Calculated properties

trigonal Cu₃O₂Rb in P3̄m1, no. 164
functional: PBEsol
hole mass (harmonic mean over directions): 0.811 m_e
shear modulus (Hill average): 8.44 GPa
Young's modulus (Hill average): 22.24 GPa
elastic constant C11: 49.28 GPa
elastic constant C12: 21.89 GPa

Ca2TaNO3 in Cmcm
functional: WC
remark: doubtful
hole mass (harmonic mean over directions): 0.408 m_e

tetragonal BiMg₂Na₂Sb in P4mm, no. 99
functional: r2SCAN
hole mass (harmonic mean over directions): 0.370 m_e

orthorhombic AuLaPbSeTe₂ in Cmcm, no. 63
functional: PBEsol
hole mass (harmonic mean over directions): 0.491 m_e
shear modulus (Hill average): 17.77 GPa
Young's modulus (Hill average): 47.64 GPa
Poisson's ratio (Hill average): 0.340
longitudinal speed of sound in a polycrystal: 2.933 km/s

trigonal Ca₂S₃Sr in P3̄m1, no. 164
functional: PBEsol
hole mass (harmonic mean over directions): 0.481 m_e
shear modulus (Hill average): 38.93 GPa
Young's modulus (Hill average): 95.62 GPa
elastic constant C11: 107.0 GPa
elastic constant C12: 30.32 GPa

rhombohedral GePRb in R3m, no. 160
functional: r2SCAN
hole mass (harmonic mean over directions): 0.331 m_e

orthorhombic As₃Cd₂CsMg₂ in Pmmm, no. 47
functional: PBEsol
hole mass (harmonic mean over directions): 0.196 m_e
shear modulus (Hill average): 18.71 GPa
Young's modulus (Hill average): 46.47 GPa
Poisson's ratio (Hill average): 0.242
longitudinal speed of sound in a polycrystal: 3.337 km/s

tetragonal BaFKS in P4/nmm, no. 129
functional: r2SCAN
hole mass (harmonic mean over directions): 1.750 m_e

Sc2As2STe5 in R3m
functional: BEEF-vdW
hole mass (harmonic mean over directions): 0.318 m_e

monoclinic Ba₃MoS₆ in C2/m, no. 12
functional: MGGAC
remark: doubtful
hole mass (harmonic mean over directions): 1.076 m_e

HgSiF6 in R-3
functional: PBEsol
remark: doubtful
hole mass (harmonic mean over directions): 2.678 m_e

orthorhombic Se₄SnSr₃ in Cmmm, no. 65
functional: r2SCAN
hole mass (harmonic mean over directions): 0.698 m_e
shear modulus (Hill average): 28.37 GPa
Young's modulus (Hill average): 70.80 GPa
Poisson's ratio (Hill average): 0.247
longitudinal speed of sound in a polycrystal: 4.203 km/s

monoclinic Cs₂InScTe₄ in C2, no. 5
functional: r²SCAN+D3(BJ)-ATM
hole mass (harmonic mean over directions): 1.070 m_e

orthorhombic PbSSe₃Zn₃ in Pmm2, no. 25
functional: PBEsol
remark: doubtful
hole mass (harmonic mean over directions): 0.673 m_e

tetragonal BaNa₂SiTe₄ in I4̄2m, no. 121
functional: PBEsol
hole mass (harmonic mean over directions): 0.684 m_e

orthorhombic AlAs₃BIn in Pmn2₁, no. 31
functional: PBEsol
remark: doubtful: the gap is so narrow that the bands may be inverted
hole mass (harmonic mean over directions): 0.132 m_e

Ag2SiTeO6 in R3
functional: r2SCAN
hole mass (harmonic mean over directions): 1.642 m_e

In2PbI5Cl in P1
functional: PBEsol
hole mass (harmonic mean over directions): 1.209 m_e
shear modulus (Hill average): 3.53 GPa
Young's modulus (Hill average): 9.53 GPa
highest zone-centre vibration of the computed cell: 199.9 cm⁻¹
energy of mixing from In2PbI6 and In2PbCl6 in the R3 structure: 11.31 meV/atom
Poisson's ratio (Hill average): 0.351

MgCd2Zn2S5 in R3m
functional: PBEsol
hole mass (harmonic mean over directions): 0.479 m_e
shear modulus (Hill average): 21.73 GPa
Young's modulus (Hill average): 58.68 GPa
elastic constant C11: 94.40 GPa
elastic constant C12: 51.50 GPa

trigonal CdMg₂Se₄Zn in P3m1, no. 156
functional: PBEsol+D3(BJ)
hole mass (harmonic mean over directions): 0.411 m_e

Ag4Au2TaNbSe7S in Pm
functional: mTASK
hole mass (harmonic mean over directions): 0.626 m_e

cubic Ba₂GaO₆Ru in Fm3̄m, no. 225
functional: v2-sregTM
remark: not the ground state; doubtful
hole mass (harmonic mean over directions): 2.202 m_e

hexagonal FHLa₂S₂ in P6̄m2, no. 187
functional: r2SCAN
hole mass (harmonic mean over directions): 1.043 m_e
highest zone-centre vibration of the computed cell: 982.8 cm⁻¹

orthorhombic InN₄Sc₂Y in Pmmm, no. 47
functional: mBJ
remark: doubtful
hole mass (harmonic mean over directions): 0.642 m_e

rhombohedral Cd₆HgTe₇ in R3m, no. 160
functional: PBEsol
remark: doubtful: the gap is so narrow that the bands may be inverted
hole mass (harmonic mean over directions): 0.087 m_e

triclinic CdO₅PbZr in P1̄, no. 2
functional: r2SCAN
remark: doubtful
hole mass (harmonic mean over directions): 2.514 m_e

monoclinic CKP in Cc, no. 9
functional: HISS+SOC
remark: doubtful
hole mass (harmonic mean over directions): 6.110 m_e

monoclinic Cu₄K₂Na₂Se₃Te in Cm, no. 8
functional: r²SCAN+D3(BJ)
hole mass (harmonic mean over directions): 0.234 m_e
energy of mixing from KNaCu2Te2 and KNaCu2Se2 in the P-3m1 structure: 11.43 meV/atom

rhombohedral Ag₃FrRb₂Sb₂ in R3̄m, no. 166
functional: MS0
hole mass (harmonic mean over directions): 0.630 m_e

monoclinic Cd₃HgSe₃Te₃Zn₂ in Cm, no. 8
functional: HSEsol
hole mass (harmonic mean over directions): 0.210 m_e
energy of mixing from Cd3HgZn2Te6 and Cd3HgZn2Se6 in the Cm structure: 12.87 meV/atom

hexagonal LiNOZr in P6̄m2, no. 187
functional: rMS-RPBEl
hole mass (harmonic mean over directions): 1.281 m_e

rhombohedral Mg₄OTe₃ in R3m, no. 160
functional: AM05
hole mass (harmonic mean over directions): 0.388 m_e